Rh$_{2}$ZnIn (P4/mmm, no. 123) by r²SCAN → average partial charge on rhodium by Bader partitioning -0.58 e, average partial charge on zinc by Bader partitioning 0.46 e, average partial charge on indium by Bader partitioning 0.71 e
C10H7BrN2 (P21/c) by r2SCAN+rVV10 → average partial charge on carbon by Bader partitioning 0.18 e, average partial charge on hydrogen by Bader partitioning 0.15 e, average partial charge on nitrogen by Bader partitioning -1.34 e, average partial charge on bromine by Bader partitioning -0.11 e
monoclinic samarium molybdate by r²SCAN → average partial charge on samarium by Bader partitioning 2.32 e, average partial charge on molybdenum by Bader partitioning 2.78 e, average partial charge on oxygen by Bader partitioning -1.08 e
SrBeI$_{4}$ (P2$_{1}$/m, no. 11) by r2SCAN+rVV10 → average partial charge on strontium by Bader partitioning 1.56 e, average partial charge on beryllium by Bader partitioning 1.62 e, average partial charge on iodine by Bader partitioning -0.79 e
Sc$_{8}$Al$_{2}$Sn (C2/m, no. 12) by r²SCAN → average partial charge on aluminum by Bader partitioning -2.14 e, average partial charge on tin by Bader partitioning -2.25 e
CaLa4Y3S8 (R-3m) by r²SCAN → average partial charge on calcium by Bader partitioning 1.44 e, average partial charge on lanthanum by Bader partitioning 1.51 e, average partial charge on yttrium by Bader partitioning 1.82 e, average partial charge on sulfur by Bader partitioning -1.61 e
Cu$_{2}$Te$_{2}$O$_{5}$Cl$_{2}$ (P-4, no. 81) by r2SCAN+U → average partial charge on copper by Bader partitioning 1.19 e, average partial charge on tellurium by Bader partitioning 2.42 e, average partial charge on chlorine by Bader partitioning -0.62 e, average partial charge on oxygen by Bader partitioning -1.20 e
Ca6MgGa5 (Cmmm) by r²SCAN → average partial charge on calcium by Bader partitioning 1.29 e, average partial charge on magnesium by Bader partitioning 0.13 e, average partial charge on gallium by Bader partitioning -1.57 e
Sr$_{2}$MgReO$_{6}$ (C2/m, no. 12) by r²SCAN → average partial charge on strontium by Bader partitioning 1.64 e, average partial charge on magnesium by Bader partitioning 1.76 e, average partial charge on rhenium by Bader partitioning 2.83 e, average partial charge on oxygen by Bader partitioning -1.31 e
Ga$_{2}$GeSe$_{4}$ (Cccm, no. 66) by r²SCAN → average partial charge on gallium by Bader partitioning 1.07 e, average partial charge on germanium by Bader partitioning 0.83 e, average partial charge on selenium by Bader partitioning -0.74 e
ScHfFe$_{4}$ (F-43m, no. 216) by r²SCAN → average partial charge on scandium by Bader partitioning 1.44 e, average partial charge on hafnium by Bader partitioning 1.23 e, average partial charge on iron by Bader partitioning -0.67 e
Zr$_{3}$Co$_{2}$Ga$_{4}$ (C2/m, no. 12) by r²SCAN → average partial charge on zirconium by Bader partitioning 1.47 e, average partial charge on cobalt by Bader partitioning -0.62 e, average partial charge on gallium by Bader partitioning -0.80 e
HfV$_{2}$Fe$_{9}$ (R-3m, no. 166) by r²SCAN → average partial charge on hafnium by Bader partitioning 1.62 e, average partial charge on vanadium by Bader partitioning 0.88 e, average partial charge on iron by Bader partitioning -0.38 e
rhombohedral LiNO3 (R-3c) by r²SCAN → average partial charge on lithium by Bader partitioning 0.92 e, average partial charge on nitrogen by Bader partitioning 0.92 e, average partial charge on oxygen by Bader partitioning -0.61 e
CuPO$_{3}$ (R-3, no. 148) by r²SCAN → average partial charge on copper by Bader partitioning 0.71 e, average partial charge on phosphorus by Bader partitioning 3.89 e, average partial charge on oxygen by Bader partitioning -1.53 e
Rb$_{4}$BaGe$_{3}$O$_{9}$ (C2, no. 5) by r²SCAN → average partial charge on rubidium by Bader partitioning 0.86 e, average partial charge on barium by Bader partitioning 1.62 e, average partial charge on germanium by Bader partitioning 2.40 e, average partial charge on oxygen by Bader partitioning -1.36 e